Calculations on the reaction Me* → CH2* + H* (ligand's decomposition on a metal; following CH4 → Me* + H) on adsorbate-free Cu(111) (0.88 nm² cell) with rev-vdW-DF2//r2SCAN+rVV10 yield an activation barrier of 1.36 eV and a reverse barrier of 0.50 eV. With r2SCAN+rVV10, we obtain for the band of the Hf-O stretch of OH bonded to two Hf (one mode per cell) at the reacting site after the step O-H* + HfCl4 → O-HfCl3* + HCl on a-HfO2 with 6.7 surface OH sites per nm² (1.2 nm² cell) (remark: not checked against measurements; one small patch, and a learned potential made the glass; the product may have lower forms; less sure, as it couples to atoms that were held) an infrared intensity (per cell, field normal to the surface) of 3.9 km/mol. With r²SCAN, we obtain for an O atom (bonded to 4 In; 3.52 Å from the defect) at an O vacancy holding one H (charge -1; as H on metal; the missing O was bonded to 3 In; nearest metals In at 1.7 Å, In at 1.9 Å, In at 2.3 Å, Zn at 3.0 Å and In at 3.8 Å) in amorphous In-Zn-O with In:Zn = 5:1 (remark: such values missed their lab check; a learned potential made the glass; it may ionize in a larger cell; metals trap two of the electrons, and in HSE06 such forms are almost never as stable as charge +1) a quadrupole coupling C_Q of ¹⁷O of -2.01 MHz and a field-gradient asymmetry η of 0.81. Calculations on an In atom (bonded to 5 O; 3.45 Å from the defect) at interstitial H (charge -1; as H on metal; nearest metals In at 1.8 Å, Ga at 2.3 Å, Ga at 2.5 Å, In at 3.0 Å and In at 3.1 Å) in amorphous In-Ga-O with In:Ga = 1:2 with LAK on r2SCAN geometries (remark: such values missed their lab check, which had only other elements; a learned potential made the glass; usually not the lowest form at this charge) yield a quadrupole coupling C_Q of ¹¹⁵In of 326 MHz. Calculations on the (Si_N + Ti_Si) complex in beta-Si3N4 (charge +2, Cs symmetry, local vibrational mode: the highest of 2, mainly a stretch of N-Si) with RPBE at r2SCAN's lattice (remark: the ground state's spin is unsure; may lie within the host's longitudinal optical band) yield a harmonic wavenumber of 1131 cm-1. With GGA-PBEsol, we obtain for the band of the umbrella of CH3 bonded to Si (3 modes per cell) at the reacting site after the step O-H* + SiMe3(NMe2) → O-SiMe3* + HNMe2 on Si0.5Ge0.5(100) surface with OH on the dimer Si and H on the dimer Ge, in a zigzag pattern along each row (1.2 nm² cell) (remark: not checked against measurements; one random arrangement of the alloy; the product may have lower forms; rough, from few k-points) an infrared intensity (per cell, summed over both in-plane directions) of 180 km/mol. Calculations on an In atom (bonded to 6 O at 2.10 to 2.43 Å) in amorphous In-Ga-Zn oxide (In:Ga:Zn = 3:2:1) (defect-free, quenched sample 7) with r2SCAN with semicore states (remark: such values missed their lab check, which had only other elements; a learned potential made the glass) yield a quadrupole coupling C_Q of ¹¹⁵In of 325 MHz. With ωB97X-D3(BJ), we obtain for gaseous Cr(C6H6)(CO)2⁺ (quartet, cation of: (benzene)dicarbonylchromium) a shortest Cr-C distance (center to ligand) of 1.973 Å, a longest Cr-C distance (center to ligand) of 2.364 Å, a C-Cr-C angle of 92 degrees and a C-Cr-C6H6 angle of 134 degrees. Calculations on W replacing Ga, plus added H, near the interface of an amorphous Al2O3 layer on amorphous InGa3Zn2O8 (6.4 Å into the amorphous InGa3Zn2O8 from interface 1) with r²SCAN (remark: one site in one model; this method missed its lab check) yield a O-H bond length (charge state +4) of 0.973 Å, a harmonic O-H stretch wavenumber (charge state +4) of 3553 cm-1, an anharmonic O-H stretch wavenumber (charge state +4) of 3306 cm-1, a harmonic O-D stretch wavenumber (charge state +4) of 2587 cm-1 and an anharmonic O-D stretch wavenumber (charge state +4) of 2457 cm-1. With RPBE//r2SCAN+rVV10, we obtain for the reaction O-H* + Ti(NMe2)4 → O-Ti(NMe2)3* + HNMe2 (first ligand exchange) on hydroxylated monoclinic ZrO2(001), with 7.5 bridging OH per nm² (1.07 nm² cell) (remark: r2SCAN+rVV10 missed its lab check on barriers; no saddle was found; the barrier from the intact adsorbed state is unknown; the path ends above the lowest product, and the step's own rise may be far lower) an overall barrier (largest rise from any state to a later one, desorption included) of 1.57 eV. Calculations on the gas-phase protolysis RuCl4 + N2H4 → Ru(NH2NH)Cl3 + HCl with ωB97M-V//ωB97X-D3(BJ) yield a Eckart tunneling factor at the highest transition state (100 °C, triplet path) of 1, a Eckart tunneling factor at the highest transition state (200 °C, triplet path) of 1, a Eckart tunneling factor at the highest transition state (300 °C, triplet path) of 1 and a Eckart tunneling factor at the highest transition state (400 °C, triplet path) of 1. With r²SCAN, we obtain for an O atom (bonded to 2 In, 1 Ga and 1 Zn; 3.03 Å from the defect) at an O vacancy (charge 0; the missing O was bonded to 2 In and 1 Ga; nearest metals In at 1.7 Å, Ga at 1.8 Å, In at 2.6 Å, Zn at 3.7 Å and Ga at 3.8 Å) in amorphous oxide with a metal composition of In:Ga:Zn = 10:1:1 (remark: not checked against measurements; a learned potential made the glass; with the core hole its sign may differ) an initial-state O 1s binding-energy shift (relative to its element's mean in the defect-free film) of 0.42 eV and an initial-state O 1s binding-energy shift (relative to the same atom without the defect) of -0.17 eV. Calculations on an O atom (neighbours Ga at 1.99 Å (which has 5 O), Ga at 2.00 Å (5 O), In at 2.11 Å (5 O)) in amorphous oxide with a metal composition of In:Ga:Zn = 1:4:1 (defect-free, quenched sample 8, 1 eV broadening, energy scale calibrated to ZnO's measured peak) with r2SCAN with half a core hole (remark: such values missed their lab check; a learned potential made the glass) yield an onset of the O K-edge absorption (where the cross-section reaches 0.25 Mb) of 531.64 eV, a centroid of the O K-edge absorption (over 528 to 548 eV) of 538.83 eV, a peak energy of the O K-edge absorption (1st of 3 peaks) of 534.4 eV, a peak energy of the O K-edge absorption (2nd of 3 peaks) of 538.4 eV and a peak energy of the O K-edge absorption (3rd of 3 peaks) of 541.6 eV. With optB88-vdW//rev-vdW-DF2, we obtain for (CH3)3CNH2/Ru(0001) precovered with dmpd at a density of 1.3 nm⁻² (1.59 nm² cell, dmpd: 2,4-dimethylpentadienyl) (remark: the same calculation in rev-vdW-DF2 missed its lab check on clean surfaces; the clean surface's cell may differ in width) a change in adsorption energy from the clean surface (positive if weaker) of 0.13 eV. Calculations on the reaction 3/2 [RhCl(CO)2]2(g) + 11/2 SiH4(g) → Rh3Si4(s) + 3/2 SiCl2(g) + 6 CO(g) + 11 H2(g) with r2SCAN+rVV10//rev-vdW-DF2 (remark: this method missed its lab check, putting depositions too far uphill) yield an electronic reaction energy of -0.32 eV. With RPBE on rescaled r2SCAN geometries, we obtain for decohesion at a (111) layer of titanium atoms substituting for cobalt in cubic CoSi2 [Fm-3m] (fluorite-type structure, 2.05 Ti per nm² or 1 per 4 primitive cells of the plane, neutral cell, cut between atomic planes 1.53 Å apart, with Si outermost on both sides) (remark: not checked against measurements) a change in the rigid work of separation per Ti atom (from the pure crystal's) of -0.53 eV, a peak traction (in rigid separation, estimated at r2SCAN's peak opening) of 24.6 GPa and a relative change in the peak traction (from the pure crystal's, estimated at r2SCAN's peak opening) of -2.1 %.